First-principles data

Crystal & Functional & Remark & Result \\
\hline
single Pd atom adsorbed at the B step edge (triangular microfacet) of Ag(111) & DFT-PBEsol & the same calculation in r2SCAN+rVV10 missed its lab check on barriers & terrace migration energy for hopping, upper terrace 0.058 eV; hop barrier for an adatom attached at the step's foot, moving along the step 0.445 eV; energy barrier for an adatom at the upper step edge to hop down to the lower terrace 0.707 eV; Ehrlich–Schwoebel barrier for hopping (step-descent saddle energy minus terrace saddle energy) 0.637 eV; energy barrier for an adatom at the upper step edge to descend by exchange with a step-edge atom 0.074 eV; Ehrlich–Schwoebel barrier for exchange (step-descent saddle energy minus terrace saddle energy) 0.004 eV \\
a single Zn adatom at a B step (with a triangular microfacet) of Ir(111) & RPBE & the same calculation in r2SCAN+rVV10 missed its lab check on barriers & terrace migration energy for hopping, upper terrace 0.119 eV; hop barrier for an adatom attached at the step's foot, moving along the step 0.218 eV; energy barrier for an adatom at the upper step edge to hop down to the lower terrace 0.143 eV; Ehrlich–Schwoebel barrier for hopping (step-descent saddle energy minus terrace saddle energy) -0.050 eV \\
a single Zn adatom at an A step (with a square microfacet) of Al(111) & r2SCAN+rVV10 & this method missed its lab check on barriers & terrace migration energy for hopping, upper terrace 0.042 eV; hop barrier for an adatom attached at the step's foot, moving along the step 0.389 eV; energy barrier for an adatom at the upper step edge to hop down to the lower terrace 0.154 eV; Ehrlich–Schwoebel barrier for hopping (step-descent saddle energy minus terrace saddle energy) 0.077 eV; energy barrier for an adatom at the upper step edge to descend by exchange with a step-edge atom 0.011 eV; Ehrlich–Schwoebel barrier for exchange (step-descent saddle energy minus terrace saddle energy) -0.066 eV \\
isolated Pd adatom at a close-packed step edge of Pt(100) & r2SCAN+rVV10 & this method missed its lab check on barriers; the program warned about an electronic state & terrace migration energy for hopping, upper terrace 0.850 eV; hop barrier for an adatom attached at the step's foot, moving along the step 0.539 eV; energy barrier for an adatom at the upper step edge to hop down to the lower terrace 1.058 eV; Ehrlich–Schwoebel barrier for hopping (step-descent saddle energy minus terrace saddle energy) 0.199 eV; energy barrier for an adatom at the upper step edge to descend by exchange with a step-edge atom 1.180 eV; Ehrlich–Schwoebel barrier for exchange (step-descent saddle energy minus terrace saddle energy) 0.321 eV \\
single Au adatom at a close-packed step of fcc Co(100) & r2SCAN+rVV10 & this method missed its lab check on barriers & terrace migration energy for hopping, upper terrace 0.403 eV; hop barrier for an adatom attached at the step's foot, moving along the step 0.185 eV; energy barrier for an adatom at the upper step edge to hop down to the lower terrace 0.541 eV; Ehrlich–Schwoebel barrier for hopping (step-descent saddle energy minus terrace saddle energy) 0.120 eV; energy barrier for an adatom at the upper step edge to descend by exchange with a step-edge atom 0.793 eV; Ehrlich–Schwoebel barrier for exchange (step-descent saddle energy minus terrace saddle energy) 0.372 eV \\
single Pt atom adsorbed at an A-type, square-microfaceted step of Os(0001) & DFT-PBEsol & the same calculation in r2SCAN+rVV10 missed its lab check on barriers & terrace migration energy for hopping, upper terrace 0.401 eV; hop barrier for an adatom attached at the step's foot, moving along the step 1.015 eV; energy barrier for an adatom at the upper step edge to hop down to the lower terrace 0.468 eV; Ehrlich–Schwoebel barrier for hopping (step-descent saddle energy minus terrace saddle energy) -0.279 eV \\
a single Mo adatom at an A step (with a square microfacet) of Pd(111) & r2SCAN+rVV10 & this method missed its lab check on barriers; the adatom is metastable, as it's lower once it enters or rearranges the surface; functionals disagree on its spin; the slab's magnetism may be an artefact & terrace migration energy for hopping, upper terrace 0.058 eV; hop barrier for an adatom attached at the step's foot, moving along the step 0.746 eV; energy barrier for an adatom at the upper step edge to hop down to the lower terrace 0.791 eV; Ehrlich–Schwoebel barrier for hopping (step-descent saddle energy minus terrace saddle energy) 0.733 eV; energy barrier for an adatom at the upper step edge to descend by exchange with a step-edge atom 0.161 eV; Ehrlich–Schwoebel barrier for exchange (step-descent saddle energy minus terrace saddle energy) 0.103 eV \\
single Rh atom adsorbed at the B step edge (triangular microfacet) of Au(111) & RPBE & the same calculation in r2SCAN+rVV10 missed its lab check on barriers; the adatom is metastable, as it's lower once it enters or rearranges the surface; functionals disagree on its spin & terrace migration energy for hopping, upper terrace 0.159 eV \\
single Bi atom adsorbed at the B step edge (triangular microfacet) of Cu(111) & DFT-PBEsol & the same calculation in r2SCAN+rVV10 missed its lab check on barriers & terrace migration energy for hopping, upper terrace 0.033 eV; hop barrier for an adatom attached at the step's foot, moving along the step 0.311 eV; energy barrier for an adatom at the upper step edge to hop down to the lower terrace 0.646 eV; Ehrlich–Schwoebel barrier for hopping (step-descent saddle energy minus terrace saddle energy) 0.591 eV; energy barrier for an adatom at the upper step edge to descend by exchange with a step-edge atom 0.054 eV; Ehrlich–Schwoebel barrier for exchange (step-descent saddle energy minus terrace saddle energy) 0.000 eV \\
single Au atom adsorbed at an A-type, square-microfaceted step of Re(0001) & r2SCAN+rVV10 & this method missed its lab check on barriers & terrace migration energy for hopping, upper terrace 0.208 eV; hop barrier for an adatom attached at the step's foot, moving along the step 0.539 eV; energy barrier for an adatom at the upper step edge to hop down to the lower terrace 0.179 eV; Ehrlich–Schwoebel barrier for hopping (step-descent saddle energy minus terrace saddle energy) -0.106 eV \\
a single In adatom at an A step (with a square microfacet) of Rh(111) & r2SCAN+rVV10 & this method missed its lab check on barriers; the slab's magnetism may be an artefact & terrace migration energy for hopping, upper terrace 0.079 eV; hop barrier for an adatom attached at the step's foot, moving along the step 0.371 eV; energy barrier for an adatom at the upper step edge to hop down to the lower terrace 0.304 eV; Ehrlich–Schwoebel barrier for hopping (step-descent saddle energy minus terrace saddle energy) 0.290 eV; energy barrier for an adatom at the upper step edge to descend by exchange with a step-edge atom 0.812 eV; Ehrlich–Schwoebel barrier for exchange (step-descent saddle energy minus terrace saddle energy) 0.797 eV \\
isolated Co adatom at a close-packed step edge of Ta(110) & DFT-PBEsol & the same calculation in r2SCAN+rVV10 missed its lab check on barriers; functionals disagree on its spin & terrace migration energy for hopping, upper terrace 0.569 eV; hop barrier for an adatom attached at the step's foot, moving along the step 0.540 eV; energy barrier for an adatom at the upper step edge to hop down to the lower terrace 1.474 eV; Ehrlich–Schwoebel barrier for hopping (step-descent saddle energy minus terrace saddle energy) 0.908 eV; energy barrier for an adatom at the upper step edge to descend by exchange with a step-edge atom 0.596 eV; Ehrlich–Schwoebel barrier for exchange (step-descent saddle energy minus terrace saddle energy) 0.030 eV \\